| compound | space group | case | method | remark | result |
|---|---|---|---|---|---|
| ordered W0.5Mo0.5O3 | - | 2D form, biaxially strained in plane by -0.8% | PBE | doubtful | ionization potential 8.10 eV |
| MgCdAl4O8 | F-43m, #216 | - | LDA | doubtful | harmonic average of the effective mass of holes over crystal directions 1.069 m₀ |
| ordered MoS0.5Se1.5 | P3m1, #156 | - | LDA | - | volume per atom 19.0 Å³ per atom |
| KLaSiS4 | P21/m | - | r2SCAN | - | volume per atom 26.0 Å³ per atom |